[r²SCAN] Zr5Rh2 (space group C2/c): theoretical density = 7.36 g/cm3, E_hull (compound itself excluded from the hull) = 72 meV atom⁻¹, cohesion energy = 6.05 eV atom⁻¹, density of states at the Fermi level = 1.05 per eV per atom